RPBE run on Ru-site W at the commensurate RuAl(110)/TiN(111) heterointerface, Ti-terminated on the TiN side, Γ = 1/1.64 atoms/nm², 13:21 interface supercell, twisted by 11.3°, TiN lattice strained 1.7% and -1.2% (remark: not checked against measurements; an idealized interface, with no sites tried inside the TiN) finished: lowest segregation energy, referenced to a substitutional site in bulk RuAl (negative values favour segregation) = -0.01 eV
RPBE run on Si incorporated on an interfacial Al lattice site in a commensurate RuAl(110)/Ti(0001) heterostructure, 1.26 nm² of interface per solute atom, supercell with 10:18 surface cells, rotation angle 5.3°, in-plane strains in Ti of -2.2% and -4.2% (remark: not checked against measurements; an idealized interface, with no sites tried inside the Ti; a lower structure may exist; a lower, rearranged form isn't counted) finished: lowest segregation energy, referenced to a substitutional site in bulk RuAl (negative values favour segregation) = -0.04 eV